Simulation summary

Formula, Space group, Case, Method, Result
CN6O, Pnma, -, rVV10, "computed direct gap Eg,dir 3.561 eV"
Sn4S6TeSe, Pm, -, r2SCAN+rVV10, DOS within ~0.4 eV of EF 0.257 states/eV per atom
Sc2Pt3Pd3, Pmmm, -, WC, DOS within ~0.2 eV of EF 0.817 states/eV per atom
Fe3Se2, Cmcm, -, PET-OMat-S (machine-learned potential), "GH 39.58 GPa; VRH-averaged elastic modulus E 97.88 GPa; VRH Poisson's ratio 0.236; aggregate compressional wave velocity VP 3.940 km s⁻¹; speed of sound (shear waves, polycrystal) 2.315 km s⁻¹; Debye temperature from elastic constants 312.3 K"
MnNi2Al3, P4/mmm, -, PBEsol+SOC, net magnetic moment μ 0.00 μ_B/atom
CaAuAs, P-6m2, +2.4% uniaxial strain along [1-100], DFT-r2SCAN, mean atomic volume 23.0 Å3/atom
Hf2B3C, Imm2, -3% uniaxial strain along [010], DFT-HSE06, DOS within ~0.2 eV of EF 0.235 states/eV per atom
KMgAsO4, I-4, -, DFT-PBEsol, computed band-gap energy 3.90 eV
PdNi5Te6Se2, R3m, at 1 GPa, DFT-r2SCAN, DOS within ~0.4 eV of EF 0.578 states/eV per atom
Mg2VO3, Immm, -, MACE-MPA-0 (machine-learned potential), "GH 75.73 GPa; VRH-averaged elastic modulus E 189.7 GPa; VRH Poisson's ratio 0.252; aggregate compressional wave velocity VP 7.603 km s⁻¹; speed of sound (shear waves, polycrystal) 4.376 km s⁻¹; Debye temperature from elastic constants 664.4 K"
Li3NbO4, I4/mmm, -, DFT-HSE06, formation energy -2.49 eV/atom
Ni4Au5, I4/mmm, on the lattice of Pd4Au5, PBEsol+DMFT, largest lasting magnetic moment of any d shell in the paramagnetic regime 0.607 μB; maximum short-time (τ = 0) d-shell moment 1.031 μB; effective mass enhancement 4.037
KAgO2, C2/m, -, DFT-PBEsol, energy relative to the Pmmm phase 5.39 meV per atom; harmonic average of the effective mass of holes over crystal directions 1.681 m₀; GH 17.67 GPa; VRH-averaged elastic modulus E 47.28 GPa; VRH Poisson's ratio 0.337
Mn2Al3Ga3, C222, -, DFT (LDA), DOS within ~0.2 eV of EF 0.504 states/eV per atom; near-EF spin polarization -3.80 %; maximum atom-resolved spin moment 1.691 μB
CoPt4Ni3, I4/mmm, -, TASK, computed band-gap energy 0.00 eV
NaP3O8, C2/m, -2% uniaxial strain along [001], DFT-HSE06, "computed direct gap Eg,dir 6.943 eV"